[rev-vdW-DF2//r2SCAN+rVV10] clean TiN(100) surface, iodoethane adsorbed, 1.16 nm² cell (remark: not checked against measurements): adsorption energy of the intact molecule, negative when bound = -0.60 eV
[r2SCAN+rVV10] SiO2(101) (α-cristobalite, 4.9 surface Cl/nm²), MoCl5 adsorbed, 1.63 nm² cell (remark: not checked against measurements): adsorption energy of the intact molecule, negative when bound = -0.39 eV
[r2SCAN+rVV10] amorphous HfO2 with 6.7×10¹⁴ OH/cm², (cyclopentadienyl)indium adsorbed, 1.19 nm² cell (remark: not checked against measurements; one patch of a glass that a learned potential made): adsorption energy of the intact molecule, negative when bound = -0.86 eV
[rev-vdW-DF2//r2SCAN+rVV10] W(110) + (2×1)-O(3-fold hollow) at θ = 1/2, bis(ethylcyclopentadienyl)ruthenium adsorbed on a full inhibitor layer of butanethiol (bound by BuSH → C4H9S* + ½ H2; 5.3 per nm²), less one molecule per cell,, 1.70 nm² cell (remark: not checked against measurements; the reference layer relaxed to a lower form): adsorption energy of the intact molecule, negative when bound = -0.65 eV
[rev-vdW-DF2//r2SCAN+rVV10] Ru(0001) (clean surface), (cyclopentadienyl)tris(dimethylamido)hafnium adsorbed on a full inhibitor layer of 1-octanethiol (bound by OctSH → C8H17S* + ½ H2; 5.7 per nm²), 1.57 nm² cell (remark: not checked against measurements): adsorption energy of the intact molecule, negative when bound = -0.44 eV